Simulation summary

A (010) film of GaAl2N3 (about 14 Å thick ({110} on the underlying cubic axes), with Sc for the outermost Al) was studied in DFT (LDA), where its electron affinity (EA) equals 2.15 eV.
Ag6GaSn (P-6m2) was studied in r²SCAN+rVV10, where its average volume per atom equals 17.6 A^3/atom.
Zr2AlSb (Pmn21) was studied in DFT-PBEsol, where its formation enthalpy equals -0.61 eV per atom.
The (1 0 0) face of IrNiGe2 (Pmn21) (7.3 Å film) was studied in DFT-PBE, where its work function equals 4.65 eV.
Within PET-OMat-S (machine-learned potential), the (0 1 0) face of CdHg2Te3 (Imm2) (20.7 Å film) is found to have a surface energy of 0.11 J/m².
Within DFT-r2SCAN, Ga_Hg in ordered Cd0.5Hg0.5Te (R3m) (1 in 7) is found to have a lattice parameter a of 4.647 Å, a cell parameter along the c axis of 22.66 Å, an average nearest-neighbor distance at the 4-coordinate dopant site of 2.694 Å and a relative change in mean atomic volume of -0.296 %.
ScCoSn (Fmmm) was studied in SevenNet-0 (machine-learned potential) (remark: doubtful: it relaxed to a cell whose proportions differ from the given one's by over 8%), where its Voigt–Reuss–Hill shear modulus equals 13.18 GPa and its Young's modulus (Voigt–Reuss–Hill average) equals 37.53 GPa.
Within HSE06@PBE, a (11-20) surface slab of ordered Ga0.5Al0.5P (about 8 Å thick ({110} on the underlying cubic axes), with As for the outermost P) is found to have a valence band maximum below the vacuum level of 5.64 eV.
Within DFT-PBE, an isolated sheet of ordered ScSbS1.5Te1.5 (remark: doubtful) is found to have a valence band maximum below the vacuum level of 5.61 eV.
Within DFT-PBEsol, the (1 0 1) face of PdPb2 (I4/mcm) (8.9 Å film) is found to have a mean distance to the closest neighbouring atom of 2.829 Å, a geometric slab thickness excluding atomic radii of 7.237 Å and a shortest nearest-neighbor distance of 2.743 Å.
Nb3CN2 (Immm) was studied in DFT-PBE, where its average volume per atom equals 11.0 A^3/atom.
Within DFT-PBEsol, the (101) surface of SrFe2As2 (I4/mmm) (11.3 Å film) (remark: doubtful) is found to have a work function of 4.40 eV.